Crystal & Space group & System & Theory & Remark & Result \\
\hline
non-crystalline In-Zn oxide of metal composition In:Zn = 1:3 & - & O atom (bonded to 2 In and 2 Zn; 3.57 Å from the defect) at an O vacancy (charge +2; the missing O was bonded to 1 In and 4 Zn; nearest metals Zn at 2.0 Å, Zn at 2.0 Å, In at 2.3 Å, Zn at 2.8 Å and Zn at 2.9 Å) & r²SCAN & such values missed their lab check; a learned potential made the glass & quadrupole coupling C_Q of ¹⁷O -1.47 MHz; field-gradient asymmetry η 0.15 \\
gaseous SnH(SiH3) & - & name: hydrido(silyl)tin & ωB97M-V//ωB97X-D3(BJ) & - & Sn 5p share of the orbital emptied by vertical ionization 51 %; Si 3p share of the orbital emptied by vertical ionization 19 %; Sn 5s share of the orbital emptied by vertical ionization 16 %; H 1s share of the orbital emptied by vertical ionization 9 %; share of the orbital emptied by vertical ionization that lies outside the free atoms' occupied shells 4 %; root-mean-square radius of the orbital emptied by vertical ionization 2.0 Å \\
CoSi2 & No. 225 & CaF2-type, tensile loading along [100] at a fixed hydrostatic tensile stress of 2 GPa, remaining stresses relaxed, σ and ε referenced to the hydrostatic state & r²SCAN & run without spin, though a magnetic state lies lower at the highest stress & transverse strain (perpendicular to the load and to [010], at 1% tensile strain) -0.4 %; transverse strain (perpendicular to the load and to [010], at 2.5% tensile strain) -0.9 %; transverse strain (perpendicular to the load and to [010], at 5% tensile strain) -1.8 %; transverse strain (perpendicular to the load and to [010], at 7.5% tensile strain) -2.6 %; transverse strain (perpendicular to the load and to [010], at 10% tensile strain) -3.4 %; transverse strain (perpendicular to the load and to [010], at 12.5% tensile strain) -4.2 % \\
Co single atom on pristine GaS monolayer, free-standing & - & - & r2SCAN+rVV10 & not checked against measurements; a trap on the path costs more to leave & barrier to pass through the sheet from where it lands 0.31 eV \\
the first transition state in the aqueous cleavage of the Si-N bond of SiF3-N(SiH3)2 (a cluster model of silicon nitride) by HF with H3O⁺ & - & 3 further explicit waters, etchant at 1 mol/L, its parts already together, associative path; at this point: Si-F forms and H transfer & B3LYP-D4/C-PCM & - & Si-N distance (bond to the leaving group) 1.686 Å; magnitude of the imaginary frequency 100 cm-1; Si-F distance (forming bond) 2.387 Å; angle between the forming bond and the bond to the leaving group 82 degrees \\
the gas-phase dissociative ionization e⁻ + AlH(OtBu) → AlH + OtBu⁺ (rearranged) + 2 e⁻ & - & - & CCSD(T)//ωB97X-D3(BJ) & not checked against measurements & thermochemical threshold energy at 0 K 9.46 eV \\
gas-phase dissociative electron attachment e⁻ + AcOtBu → (CH3)3COCO + CH3⁻ & - & parent molecule: tert-butyl acetate & ωB97M-V//ωB97X-D3(BJ) & not checked against measurements & thermochemical threshold energy at 0 K 3.92 eV \\
amorphous Ga2O3 & - & Ga atom (with a share of the trapped electrons; neighbours O at 1.92, 1.94 and 1.97 Å; nearest metal Ga at 2.87 Å; 1.43 Å from the defect) at an O vacancy (charge 0; the missing O was bonded to 4 Ga; nearest metals Ga at 1.4 Å, Ga at 2.0 Å, Ga at 2.1 Å, Ga at 2.2 Å and Ga at 3.4 Å) & r²SCAN & such values missed their lab check; a learned potential made the glass & quadrupole coupling C_Q of ⁷¹Ga -26.7 MHz; field-gradient asymmetry η 0.56 \\
InGaZnO4 & No. 10 & vacancy–H complex (V_Ga–H_i), ordered cations, spin moment of 1 μB in the +1 charge state and 0 μB in the 0 charge state & HISS & one charge is never the lowest (negative U); this method missed its lab check & transition level above valence band (+1/0) 1.95 eV; transition level below conduction band (+1/0) 2.09 eV \\
a free-standing (010) film of 6 cation layers cut from polar orthorhombic (Pca21) Hf0.5Zr0.5O2 & - & polar axis c, Hf and Zr in alternate planes, with 1 × (O replaced by NH) on each face per 27 Å² cell & PBEsol on r2SCAN+rVV10 geometries & not checked against measurements & surface energy (mean of both faces, relative to the crystal and free NH3 and H2O at 0 K) 2.55 J/m2; energy relative to the bulk monoclinic (P21/c) phase and free NH3 and H2O at 0 K 760.1 meV per cation; energy of the crystal that it was cut from relative to the bulk monoclinic (P21/c) phase 55.2 meV per cation; energy change from the bare film (per O replaced by NH, taking up NH3 and giving off H2O, negative if favorable) 1.237 eV \\
N on S's site beside N on S's site in the same plane in free-standing monolayer 2H-WS2 & - & - & dielectric-dependent range-separated hybrid r2SCAN & such values missed their lab check & transition level above valence band (0/-1) 1.43 eV; transition level below conduction band (0/-1) 1.50 eV; transition level relative to the vacuum level (0/-1) -5.00 eV; transition level above valence band (-1/-2) 2.50 eV; transition level below conduction band (-1/-2) 0.43 eV; transition level relative to the vacuum level (-1/-2) -3.93 eV \\
gas-phase reaction ZrI4 + HF → ZrFI3 + HI & - & - & transition-state theory on PBE0-D3(BJ) & not checked against measurements; the barrier from the reactants' complex may be much higher & log10 of the rate per molecule in s⁻¹ under 100 Pa of the co-reactant (200 °C) 2.8; log10 of the rate per molecule in s⁻¹ under 100 Pa of the co-reactant (300 °C) 3.0; log10 of the rate per molecule in s⁻¹ under 100 Pa of the co-reactant (400 °C) 3.1 \\
c-BN & - & H interstitial, charge 0, spin 1/2, about C3v symmetry, nucleus: B with 4 N at 1.52 to 1.57 Å, 3.04 Å from the atom with the most spin, mean of 3 alike & HSE & in a test radical the isotropic part was over 25% off the all-electron value & isotropic ¹¹B hyperfine coupling a -4.18 MHz; axial ¹¹B hyperfine coupling b (A∥ = a + 2b) 1.05 MHz \\
amorphous In-Ga-Zn oxide (In:Ga:Zn = 1:3:6) & - & O atom (bonded to 1 In and 3 Zn at 1.90 to 2.18 Å), defect-free, quenched sample 3 & r2SCAN with semicore states & such values missed their lab check; a learned potential made the glass & quadrupole coupling C_Q of ¹⁷O 3.04 MHz \\
SiGe (F-43m) with Ga on 0.926% of the Si sites (2.2×10²⁰ cm⁻³) & - & ordered alloy, periodic array of neutral dopants, at the undoped r2SCAN lattice, no spin-orbit coupling & TASK on r2SCAN geometries & not checked against measurements & energy of the conduction valley at L relative to the band edge (undoped host) 0.541 eV; change on doping in the energy of the conduction valley at L relative to the band edge -0.002 eV \\
the gas-phase dissociative electron attachment e⁻ + Mo(CO)3(CNMe) → Mo(CO)3 + CNMe⁻ (as loosely held pieces) & - & CNMe: methyl isocyanide & ωB97M-V//ωB97X-D3(BJ) & not checked against measurements & thermochemical threshold energy at 0 K 1.89 eV \\
amorphous SiO2 with 4.1 OH per 100 Å² of surface & - & reaction O-[C5H15N2Si]* + MoCl5 → O-MoCl4* + [C5H15N2Si]Cl at a full inhibitor layer of tris(dimethylamino)(methyl)silane (bound by SiMe(NMe2)3 + H* → SiC5H15N2* + C2H7N; 1.4 per nm²), surface cell area 1.45 nm² & r2SCAN+rVV10 & not checked against measurements; one patch of a glass that a learned potential made; the adsorbed precursor is ionized, so this holds only at about one per cell; the slab has a lower form & activation barrier (from the adsorbed state) 1.92 eV \\
antipolar Pbca phase of HfO2 with 6.25% of the cations replaced by La, another 6.25% by Sc and 3.12% of the O atoms removed for charge compensation & - & no applied stress, one SQS realization with cell contents Hf28La2Sc2O62 & r2SCAN+rVV10 & - & effective coordination number of La 6.2; mean bond length of La 2.395 Å; effective coordination number of Hf 6.6; mean bond length of Hf 2.126 Å; effective coordination number of Sc 6.8; mean bond length of Sc 2.161 Å \\
substitutional Ni at a site 2.3 Å below the Pd(111) surface & - & - & r2SCAN+rVV10 on rescaled rev-vdW-DF2 geometries & the same calculation in rev-vdW-DF2 missed its lab check on pure metals; magnetic, but relaxed without spin; reference state: magnetic, but relaxed without spin & segregation energy (from the like site 4.5 Å deep, negative if this site is favored) -0.03 eV \\
oxidation of the Ge-Sn bond in the GeSn cluster model GeH2(OH)-SnH3 by aqueous peracetic acid & - & extra explicit H2O: 3, etchant: 1 mol/L, mechanism: one-step oxidation & r2SCAN-D4/SMD//B3LYP-D4 & this method missed its lab check; the change with temperature is unreliable; B3LYP-D4 and ωB97M-V disagree, so the saddle may be misplaced & log10 of the Eyring rate per bond in s⁻¹ (80 °C, 1 mol/L of etchant) 1.9 \\
breaking of the Sn-O bond in a cluster model of SnO2, Sn(OH)2F-OSn(OH)3, on reaction with F⁻ in the aqueous phase & - & 3 extra explicit H2O, [etchant] = 1 M, incoming ligand coordinates to the metal first & r2SCAN-D4/SMD//B3LYP-D4 & this method missed its lab check; the metal has fewer neighbors than in many solids, so may react far more easily than its film; the metal may hold too few waters; ωB97M-V's barriers on metals are below measured ones; forms with a further bridge, which can be much lower, were left out & Gibbs energy barrier at 25 °C (largest rise from the reactants or any minimum reached first) 55.6 kJ/mol; log10 of the Eyring rate per bond in s⁻¹ (25 °C, 1 mol/L of etchant) 3.1 \\
hydroxylated m-ZrO2(-111) surface (4.5 bridging OH/nm²) & - & tetrakis(dimethylamido)hafnium adsorbed on a full inhibitor layer of butanal (bound by butanal + H* → C4H9O*; 3.0 per nm²), surface cell area 1.33 nm² & transition-state theory on HSE06-D3(BJ)//r2SCAN+rVV10 & not checked against measurements; with estimated vibrations & Arrhenius activation energy of molecular desorption (250 °C) 0.74 eV; log10 of the rate constant of molecular desorption in s⁻¹ (150 °C) 10.2; log10 of the rate constant of molecular desorption in s⁻¹ (250 °C) 11.9; log10 of the rate constant of molecular desorption in s⁻¹ (350 °C) 13.1 \\
decomposition of surface-bound CH3C(O)CC(CH3)O to surface-bound CH3C(O)CC(CH2)O and hydrogen adatom on Ir(211) & - & - & harmonic transition-state theory on rev-vdW-DF2 & this method missed its lab check on barriers; the barrier may be too low, as DFT didn't follow the whole path & log10 of the forward rate constant in s⁻¹ (200 °C) 4.5; log10 of the forward rate constant in s⁻¹ (300 °C) 5.8; log10 of the forward rate constant in s⁻¹ (400 °C) 6.7; log10 of the backward rate constant in s⁻¹ (300 °C, per site at unit coverages) 4.0 \\
amorphous Si3N4 with 4.3 F and 4.3 NH per nm² & - & reaction BuSH → SBu* + H* (by S-H scission, opening one of the surface's Si-N bonds; BuSH = butanethiol), 1.16 nm² cell & optB88-vdW//r2SCAN+rVV10 & r2SCAN+rVV10 missed its lab check on barriers; its edge-sharing tetrahedra may be unusually reactive; one patch of a glass that a learned potential made; the slab has a lower form & activation barrier (from the adsorbed state) 0.99 eV; transition-state energy (relative to the separated reactants) 0.16 eV \\
chlorine incorporated in place of oxygen in an amorphous In-Ga-O network (In-to-Ga ratio of 1 to 1) & - & oxygen site, original nearest neighbors: Ga 1.83 Å, In 2.11 Å, In 2.16 Å & HISS & a learned potential made the glass; not checked against measurements; one site in one model & transition level below conduction band (+1/-1) -0.58 eV \\
Si & - & As–C complex (As_Si–C_Si), charge -1, atom: C with 3 Si at 1.87 to 1.88 Å, part of the defect & HSE06 ΔSCF on r2SCAN geometries & such values missed their lab check; one k-point can split like atoms by about 0.3 eV & core-level C 1s binding-energy shift (relative to C on Si's site at charge 0) -2.32 eV \\
H segregated to the coincidence interface between Ru(0001) and N-terminated TaN(0001) in the WC structure & - & one solute per 1.01 nm² of interface, lattice-matched at 16:13 surface cells with a 13.9° twist, mismatch strain of 2.2% and 2.2% taken up by TaN & r²SCAN & not checked against measurements; an idealized interface, with no sites tried inside the TaN; the fracture surfaces are metastable & free-surface segregation energy from an interstitial site in bulk Ru (negative if bound) (solute on the TaN fracture surface) -1.54 eV \\
HF2⁻-mediated Si–Si scission of Si(GeH3)(SiH3)(OH)-SiH3 (a cluster representing SiGe) in aqueous medium & - & 3 additional explicit water molecules, 1 M etchant, associative mechanism & ωB97M-V/C-PCM//B3LYP-D4 & this method missed its lab check; the change with temperature is unreliable; rough, as its top isn't a saddle & log10 of the Eyring rate per bond in s⁻¹ (80 °C, 1 mol/L of etchant) 0.9 \\
Cl-terminated Ge(111) (one Cl per surface Ge atom) & - & etch step (*Ge)3GeCl + H2O(g) → (*Ge)3Ge(OH) + HCl(g) (H2O replacing Cl), cell area 1.25 nm² & r2SCAN+rVV10 & its k-points omit Γ, so the gap may be too wide & lowest unoccupied level of the slab (after the step, with any gaseous product gone, relative to vacuum) -4.84 eV \\
decomposition of SiClI2* into SiI2* and Cl* over Si/Ti-terminated TiSi2(131) in the C54 phase (lattice constants ordered a < b < c) & - & - & RPBE//rev-vdW-DF2 & not checked against measurements & reaction energy (each species adsorbed separately) -0.52 eV \\
Cu2O(100) with 5.6×10¹⁴ cm⁻² bridging OH (copper native oxide model) & - & reaction HfCp2Cl2 → Hf(C5H5)2Cl* + Cl* (HfCp2Cl2 = dichlorobis(cyclopentadienyl)hafnium), A = 1.43 nm², P = 10 Pa & transition-state theory on r2SCAN+rVV10 & this method missed its lab check on sticking probabilities; with estimated vibrations & log10 of the prefactor of the reaction from the adsorbed state in s⁻¹ (250 °C) 12.8; log10 of the rate constant of the reaction from the adsorbed state in s⁻¹ (250 °C) 10.8 \\
O vacancy near the interface of m-HfO2(001) on a-SiO2 & - & 0.2 Å into the monoclinic HfO2 from interface 1, at a site bonded to 2 Hf + 1 Si & HSE & one site in one model & net spin moment (charge state -1) 1 μB; shortest distance across the vacancy, Si-Hf (charge state -1) 2.90 Å; largest Hirshfeld spin of one atom, on Hf (charge state -1) 0.33 μB \\